DFT results

| crystal | space group | system | functional | remark | result |
|---|---|---|---|---|---|
| a-InZnO (In:Zn = 1:3) | - | Zn atom (neighbours O at 1.96, 1.96 and 2.08 Å; H at 1.67 Å; nearest metal Zn at 2.76 Å; 1.67 Å from the defect) at an O vacancy holding two H (charge +2; as one H on metal and a hydroxyl; the missing O was bonded to 1 In and 3 Zn; nearest metals Zn at 2.0 Å, Zn at 2.3 Å, Zn at 2.4 Å, In at 2.4 Å and Zn at 3.2 Å) | r2SCAN meta-GGA | not checked against measurements; a learned potential made the glass; without the cell's charged background, about 0.2 eV higher per unit of positive charge; with the core hole its sign may differ | Zn 1s binding energy shift in the initial-state approximation, relative to the Zn mean in the pristine film 0.82 eV; Zn 1s BE shift (initial state only, same atom, defective minus pristine) 0.69 eV |
| elemental ruthenium | #194 | (20-21) surface, unreconstructed, terrace ending in a close pair of planes, vicinal to (10-10), lowest-energy edge termination in PBEsol, whose least coordinated atom is Ru with 8 neighbours | LDA on rescaled PBEsol geometries | not checked against measurements | specific surface energy 3.64 J m-2 |
| gold dialuminide | #225 | F interstitial defect (F_i), under 1 bar each of HF and H2, if no compound forms | r2SCAN meta-GGA | not checked against measurements | common logarithm of the equilibrium F-to-host atom ratio in solid solution at 100 °C -14.2; common logarithm of the equilibrium F-to-host atom ratio in solid solution at 400 °C -9.4; common logarithm of the equilibrium F-to-host atom ratio in solid solution at 800 °C -7.0 |
| gas-phase reaction TiI4 + SiH4 → TiHI3 + SiH3I | - | - | CCSD(T)//PBE0-D3(BJ) | not checked against measurements | enthalpy of reaction at 298 K 107.2 kJ mol⁻¹ |
| Al(CH3CH(CH2)CH3)Br dissociation to Al(CH3CH(CH2)CH3) + Br on γ-TiAl(110) (Al-terminated, all species adsorbed) | - | - | r2SCAN+rVV10//rev-vdW-DF2 | this method puts whole depositions too far uphill; the slab's lower magnetic state isn't used | ΔE_rxn (species adsorbed separately) 0.09 eV |
| a 4-atom Ir cluster on bare RuO2(110) | - | lowest form found, unreacted with the surface | RPBE | the same calculation in r2SCAN+rVV10 missed its lab check; the slab's magnetism may be an artefact | E/atom above the bulk metal 1.81 eV; cohesive energy per atom of the adsorbed cluster, including its bonding to the surface, vs. free atoms (positive = bound) 4.72 eV |
| polar orthorhombic ZrO2 (space group 29) with cation-site Fe at 18.8% and compensating O vacancies on 4.69% of the O sublattice | - | stress-free, one quasi-random Zr26Fe6O61 cell, uniform polarization reversal with oxygen crossing the cation planes, through Pbcm | HSE06 on r2SCAN+rVV10 geometries | not checked against measurements | energy barrier to polarisation reversal, ΔE_b 146.9 meV per formula unit |
| rhodium aluminide | #221 | substrate-free layer, 2.32 nm thick, parallel to the (110) plane, 11 atomic layers, 300 K, current along [1-10] | PBEsol on rescaled r2SCAN geometries | not checked against measurements | width-normalized ballistic conductance at ΔE_F = -0.2 eV 10.4 G₀/nm; width-normalized ballistic conductance at ΔE_F = -0.1 eV 10.4 G₀/nm; width-normalized ballistic conductance at ΔE_F = +0.1 eV 11.4 G₀/nm; width-normalized ballistic conductance at ΔE_F = +0.2 eV 13.4 G₀/nm |